Computed values

Calculations on ordered Mg0.5Hg0.5Se0.5Te0.5 (Cm) with SevenNet-l3i5 (machine-learned potential) yield a formation enthalpy of -0.59 eV per atom.

With rSCAN, we obtain for ZnAg2GeTe4 (I-42m) (remark: doubtful: it includes the strain energy of another functional's geometry) a formation enthalpy of -0.19 eV per atom.

Calculations on ordered Sn0.5Ge0.5S2 (Pc) with r2SCAN meta-GGA yield a formation enthalpy of -0.42 eV per atom.

Calculations on Sn2In (I4/mmm) with GGA-PBEsol (remark: doubtful: it relaxed to a cell whose proportions differ from the given one's by over 8%) yield a formation enthalpy of -0.01 eV per atom.

Calculations on CaC2N2S2 (C2/c) with r²SCAN+SOC yield a formation enthalpy of -0.56 eV per atom.

With rVV10, we obtain for Hg3Sb2I2 (P-1) (remark: doubtful: it relaxed to a cell whose proportions differ from the given one's by over 8%) a formation enthalpy of -0.24 eV per atom.

Calculations on CuZr2Y (P4mm) with GGA-PBEsol yield a formation enthalpy of -0.07 eV per atom.

With WC, we obtain for Ba3P2O2Te6 (P-3m1) (remark: doubtful: it includes the strain energy of another functional's geometry) a formation enthalpy of -1.15 eV per atom.

With HSE06 hybrid DFT, we obtain for InGaBSb3 (Imm2) (remark: doubtful: it includes the strain energy of another functional's geometry) a formation enthalpy of 0.15 eV per atom.

Calculations on BaIrF6 (barium hexafluoroiridate(IV)) (R-3m) with GGA-PBEsol yield a formation enthalpy of -2.45 eV per atom.

With r²SCAN+D3(BJ), we obtain for Cd2Ba2O2SeTe (P3m1) a formation enthalpy of -1.82 eV per atom.

Calculations on InAgSSe (I212121) with GGA-PBEsol yield a formation enthalpy of -0.40 eV per atom.

With r²SCAN+SOC, we obtain for SnSi6C (Cm) a formation enthalpy of 0.22 eV per atom.

Calculations on Al2SrTe4 (P4/nbm) with MACE-MPA-0+D3(BJ) (machine-learned potential) yield a formation enthalpy of -0.81 eV per atom.

Calculations on BiSnLi (R-3m) with HSE06 hybrid DFT (remark: doubtful: it includes the strain energy of another functional's geometry) yield a formation enthalpy of -0.19 eV per atom.

With r2SCAN meta-GGA, we obtain for NbSiSb (P4/nmm) a formation enthalpy of -0.46 eV per atom.

With GGA-PBEsol, we obtain for Mg2SbH (P4/nmm) a formation enthalpy of -0.23 eV per atom.

Calculations on GeSe2O8 (C2/m) with r²SCAN+D3(BJ) yield a formation enthalpy of -0.76 eV per atom.

Calculations on GaIn2N3 (P3m1) with GGA-PBEsol yield a formation enthalpy of -0.12 eV per atom.

Calculations on ordered Mg0.5Zn0.25Cd0.25O (I-4) with MACE-MPA-0 (machine-learned potential) yield a formation enthalpy of -2.04 eV per atom.

Calculations on ordered W0.4Mo0.6N (P-6m2) with optB88-vdW (remark: doubtful: it includes the strain energy of another functional's geometry) yield a formation enthalpy of -0.40 eV per atom.

Calculations on Pb3SeO4I2 (Amm2) with MS-B86bl yield a formation enthalpy of -0.75 eV per atom.

Calculations on In3Ir2 (P-3m1) with MS-PBEl yield a formation enthalpy of -0.10 eV per atom.

Calculations on Ga2Pt3Sr (P6/mmm) with rSCAN yield a formation enthalpy of -0.94 eV per atom.